ωB97X-D3(BJ) run on gaseous Al(iBu)Cl2, name: dichloro(isobutyl)aluminium finished: q_Hirshfeld(Al) = 0.51 e, Hirshfeld charge on the isobutyl ligand = -0.07 e, Hirshfeld charge on each Cl atom = -0.22 e
RPBE//r2SCAN+rVV10 run on initially clean amorphous InGaZnO4 with 1.7 O atoms per nm² each replaced by 2 Cl, reaction O(surface) + 2 HCl(g) → 2 Cl(surface) + H2O(g), periodic surface cell, 1.16 nm² in area (remark: not checked against measurements; one patch of a glass that a learned potential made) finished: mean ΔE_rxn from zero up to this coverage = -2.12 eV, average ΔE of reaction over the coverage range from 0.9 per nm² to the present coverage = -1.99 eV
ωB97X-D3(BJ) run on reactant-side complex (gas-phase silylation, CuCl + Si2Cl6 → Cu(SiCl3) + SiCl4), spin-zero state finished: entropy relative to the separated reactants at 298 K and 1 bar = -131.2 J/(mol K), r(Cu–Cl) for the extra bond linking the two reactants = 2.23 angstrom, MBO(Cu–Cl) for the additional bond between reactants 1 and 2 = 0.48, Hirshfeld group charge Q of the atoms originating from the first reactant = -0.22 e
r2SCAN+rVV10 run on polar orthorhombic (Pca21) ZrO2 with Ga on 6.25% of the cation sites and compensating vacancies on 1.56% of the O sites, (001) film at -2% biaxial strain, one quasi-random Zr30Ga2O63 cell, single domain, axis 1 the long one and 3 along the polarization as counted from fluorite (remark: functionals disagree widely) finished: clamped-ion piezoelectric coefficient e33 = 0.63 C/m2, e33 − e33^(0), with e33^(0) the clamped-ion term = -1.13 C/m2
r2SCAN+rVV10 run on w-GaN:La with La at 16.7% of cation sites, (0001) film, equibiaxial strain +1%, one SQS realization (Ga40La8N48), single polarization domain (remark: not checked against measurements) finished: piezoelectric coefficient e33 = 1.04 C/m2, piezoelectric coefficient e31 = -0.45 C/m2, piezoelectric coefficient e15 = -0.41 C/m2, substrate-clamped piezoelectric coefficient (e31,f) = -0.81 C/m2
PBEsol ΔSCF on r2SCAN+rVV10 geometries run on Si-terminated bare CoSi2(111) surface (outermost trilayer Si-Co-Si), surface Si atom (bonded to 3 Co and Si, and to N of the adsorbate; 0.1 Å above the adsorbate-free surface's top heavy atom) beside reacted SiH3(NEt2) (split into C4H12NSi (on Co and Si) and H (on Co and Si)), at a coverage of 0.91/nm² (remark: its lab check passed, but had no case like this; other products may be lower) finished: Si 2p3/2 core-electron binding energy (CEBE) from EF on a scale anchored to one measured line = 99.69 eV, Si 2p3/2 relative binding energy (substrate line set to zero) = 0.12 eV
DD-RSH-CAM run on Al3YN4 (Cm), W-for-Al substitution, ordered compound, not a random alloy, Wyckoff site 2a, 4 × N at d_avg = 1.96 Å finished: dNN(W–N) at q = 0 = 1.83 angstrom, off-center displacement of W (charge state 0) = 0.44 angstrom, dNN(W–N) at q = -1 = 1.99 angstrom, off-center displacement of W (charge state -1) = 0.55 angstrom
optB88-vdW//rev-vdW-DF2 run on the reaction Al(CH3)2Cl* → Al(CH3)2* + Cl* on Al-terminated γ-TiAl(110) (remark: this method puts whole depositions too far uphill) finished: surface reaction energy ΔE, each adsorbate in its own cell = 0.37 eV
LDA on rescaled PBEsol geometries run on MoSi2, (2 2 -1) surface plane, C11b structure, unreconstructed, vicinal to (110), second lowest-energy edge termination in PBEsol at midway chemical potentials, whose least coordinated atom is Si with 5 neighbours, stoichiometric (remark: not checked against measurements) finished: WF = 4.54 eV
optB88-vdW//rev-vdW-DF2 run on the reaction Al(CH3)2Cl* + IrCl(CO)3* → Al(CH3)2Cl2* + Ir(CO)3* on Al/Ir-terminated IrAl(110) (remark: the same calculation in rev-vdW-DF2 missed its lab check; only an estimate, as no saddle converged; further bonds break past the saddle) finished: barrier height from the separately adsorbed reactants = 1.29 eV
r2SCAN+rVV10 run on supported Ru_4 cluster on bare NiAl(110), non-reacted adsorption configuration (remark: this method missed its lab check; its magnetic state differs between methods) finished: energy of the heaped or upright form less the flat-lying form = 1.93 eV
rev-vdW-DF2//r2SCAN+rVV10 run on H-precovered 4H-SiC(000-1) surface with bilayer steps, bare only where the reaction needs open sites, reaction Al(CH3)3(g) → Al(CH3)2* + CH3* (dissociative adsorption) at two neighbouring atoms of a step's edge (bare Si and bare Si), slab model with a 2.62 nm² lateral cell (remark: not checked against measurements; a structure isn't fully relaxed; its electronic state is in doubt) finished: precursor-state adsorption energy before reaction (negative = bound) = -1.57 eV, reaction energy from separated reactants to product = -2.92 eV
HSE06 on r2SCAN+rVV10 geometries run on 180° domain wall on the (010) plane of Pca2_1 HfO2, with the tetragonal pattern reversed and the polar layers shifted by half a cell, strained across the polar axis by 0% along a and -3% along b (remark: not checked against measurements; a lower form on the path isn't counted) finished: σDW = 341.6 mJ/m², DW motion barrier for a uniform one-step displacement of the whole wall, O confined to its cation tetrahedron = 577.2 mJ/m²
HSE run on diamond cubic Si (Fd-3m), substitutional Pd impurity neighboring H in an interstitial position, charge 0, spin 1/2, about C1 symmetry, nucleus: H with 1 Pd at 1.66 Å and 1 Si at 1.70 Å, part of the defect, 2.57 Å from the atom with the most spin finished: isotropic ¹H HFCC a_iso = -19.1 MHz, axial component b of the ¹H hyperfine tensor (with A∥ = a + 2b) = -2.94 MHz, Voronoi spin population of the atom = 0.023 electrons, atomic s spin population ρs (PAW sphere) = -0.005 electrons, p contribution to the site's PAW-sphere spin magnetisation = 0.001 electrons
PBE0-D3(BJ)//ωB97X-D3(BJ) run on the gas-phase dissociative electron attachment e⁻ + C2H → CH + C⁻, parent molecule: ethynyl radical (remark: not checked against measurements) finished: thermochemical reaction threshold ΔE(0 K) = 6.32 eV
HSE06 on r2SCAN+rVV10 geometries run on layered hexagonal (held flat) AlN with Zn on 18.8% of the cation sites and compensating vacancies on 6.25% of the N sites, stress-free, one quasi-random Al39Zn9N45 cell (remark: not checked against measurements) finished: energy difference from the wurtzite phase, E − E_wurtzite = 174.8 meV per formula unit
RPBE on r2SCAN+rVV10 geometries run on one Zn atom on free-standing graphene with a divacancy whose 4 rim atoms are each terminated by one H (remark: not checked against measurements) finished: trans-sheet penetration energy barrier measured from the as-landed position = 3.02 eV
r2SCAN ΔSCF on r2SCAN+rVV10 geometries run on dehydrated amorphous SiO2 with strained, exposed Si sites and 1.4 free OH/nm², C atom (bonded to 2 H, C and Ru) of intact adsorbed (2,4-dimethylpentadienyl)(ethylcyclopentadienyl)ruthenium, at a coverage of 0.69/nm² (remark: not checked against measurements; one small patch, and a learned potential made the glass; the surface is metastable, as it has a lower form) finished: core-level C 1s binding-energy shift (relative to C bonded to 2 H, C and Ru in gaseous Ru(EtCp)(dmpd)) = 1.37 eV, initial-state part of the C 1s shift (relative to C bonded to 2 H, C and Ru in gaseous Ru(EtCp)(dmpd)) = 2.09 eV, final-state (screening) part of the C 1s shift (relative to C bonded to 2 H, C and Ru in gaseous Ru(EtCp)(dmpd)) = -0.72 eV
harmonic transition-state theory on optB88-vdW//rev-vdW-DF2 run on CH3CH2I* → CH3CHI* + H* on Cu(111) (remark: the same calculation in rev-vdW-DF2 missed its lab check on barriers) finished: log10 k_fwd (s⁻¹) at 200 °C = -2.7, log10 k_fwd (s⁻¹) at 300 °C = 0.0, log10 k_fwd (s⁻¹) at 400 °C = 1.8, log10(k_rev/s⁻¹) at 300 °C, per site at unit coverages = 5.9, log10 of the probability of reaction per surface impingement from the gas at 300 °C = -10.1
HSE06-D3(BJ)//r2SCAN+rVV10 run on amorphous Al2O3 with 7.2 OH per 100 Å² of surface, reaction Mo(C6H6)2 → Mo(C6H6)* + C6H6 at a full inhibitor layer of acetylacetone (enol) (bound by Hacac + OH* → C5H7O2* + H2O; 3.6 per nm²), 1.11 nm² of surface per supercell (remark: not checked against measurements; a higher saddle may lie on the way; a structure isn't fully relaxed; from a constrained structure, not a true saddle; one patch of a glass that a learned potential made; the slab has a lower form) finished: TS energy relative to separated reactants = 4.44 eV, ΔETS, inhibited minus uninhibited surface, each at its best site = 3.62 eV
r²SCAN run on amorphous In-Ga-Zn oxide (In:Ga:Zn = 4:2:3), O atom (bonded to 3 In and 1 Zn; 3.75 Å from the defect) at interstitial H (charge -1; as H on metal; nearest metals In at 1.8 Å, Zn at 1.8 Å, Ga at 2.8 Å, In at 2.9 Å and Zn at 3.0 Å) (remark: not checked against measurements; a learned potential made the glass; usually not the lowest form at this charge; without the cell's charged background, about 0.2 eV higher per unit of positive charge; with the core hole its sign may differ) finished: initial-state O 1s binding energy relative to the average for oxygen in the defect-free film = -0.37 eV, change in the atom's initial-state O 1s binding energy on introducing the defect = -0.10 eV
r2SCAN+rVV10 run on pristine (100) surface of TiN, reaction CF3C2H4SH → C3H4F3S* + H* (by S-H scission, on the surface's metal atoms), 1.16 nm² of surface per supercell (remark: a structure isn't fully relaxed) finished: Bader charge of the reacting S atom at the transition state = -0.31 e, Bader charge of the reacting H atom at the transition state = -0.20 e
HSE run on α-As2Te3, Zn in an interstitial position (remark: a lower state may be missing; spin-orbit coupling matters here, and is left out; this method missed its lab check) finished: (2+/0) defect level above the top of the valence band = 0.42 eV, (2+/0) defect level below the bottom of the conduction band = 0.34 eV
r2SCAN on HSE06 geometries run on zinc-blende Si0.5Ge0.5, H in an interstitial position neighboring O in an interstitial position, an ordered alloy, charge 0, spin 1/2, about Cs symmetry, nucleus: Si with 4 Ge at 2.40 Å, 5.98 Å from the atom with the most spin (remark: this charge is never the stable one) finished: Voronoi spin population of the atom = 0.027 electrons